Computed values

We ran PET-MAD-S 1.6+D3(BJ) (machine-learned potential) on hafnium oxysulfide (HfOS) (P2$_{1}$3) (+1.5% (001) biaxial strain) and found that its energy relative to the unstrained cell is 5.279 meV/atom and its mean in-plane stress, positive in tension is 3.706 GPa. When ordered Ge$_{0.3}$Si$_{0.7}$ (Imm2) (-0.8% (001) biaxial strain) is calculated with Tersoff (force field), the energy relative to the unstrained cell is 1.233 meV/atom and the mean in-plane stress, positive in tension is -1.194 GPa. We ran DFT-PBEsol on TiO2 (P3121) (+1.6% uniaxial strain along [1-100], other dimensions held) and found that its energy relative to the unstrained cell is 1.200 meV/atom and its uniaxial stress, positive in tension is 1.567 GPa. When Ti3Mn3InSb (Amm2) (+2.4% biaxial strain in the (001) plane) is calculated with PET-OMat-S (machine-learned potential), the energy relative to the unstrained cell is 9.909 meV/atom and the mean in-plane stress, positive in tension is 3.931 GPa.